Computed values

CuInP2S6-type monolayer of CuGaP2S6 in its polar form, the polar form is taken with its dipole pointing up, in an applied vertical field D/ε0, positive upward, atoms held fixed, steps are vacuum above minus below, without the applied field's own drop | DFT-LDA (remark: not checked against measurements) | Δφ (D/ε0 = -2 V/nm) -589.0 mV | Δφ (D/ε0 = -1 V/nm) -77.3 mV | Δφ (D/ε0 = -0.4 V/nm) 229.7 mV | Δφ (D/ε0 = 0 V/nm) 434.3 mV | Δφ (D/ε0 = 0.4 V/nm) 638.9 mV | Δφ (D/ε0 = 1 V/nm) 945.8 mV